Simulation summary

## ordered Ga₀.₇₅Al₀.₂₅P (space group P-43m), zirconium replacing gallium (Zr_Ga), alloy with ordered site occupancies
r²SCAN results
nearest-neighbour distance dNN of Zr (neighbour: P), charge +1: 2.53 Å
displacement of Zr from the lattice site in charge state +1: 0.03 Å
nearest-neighbour distance dNN of Zr (neighbour: P), charge 0: 2.54 Å
displacement of Zr from the lattice site in charge state 0: 0.02 Å
nearest-neighbour distance dNN of Zr (neighbour: P), charge -1: 2.54 Å
displacement of Zr from the lattice site in charge state -1: 0.02 Å